Q: What does LDA give for ordered Cs0.75K0.25Cl [Im-3m]?
A: The average ε_∞ is 3.078, the directionally averaged long-wavelength refractive index is 1.754 and the birefringence Δn (n_e − n_o) is 0.000.

Task: estimate the PBEsol result for ilmenite-type magnesium metastannate.
Answer: average ε_∞ 3.869, directionally averaged long-wavelength refractive index 1.967 and birefringence Δn (n_e − n_o) -0.093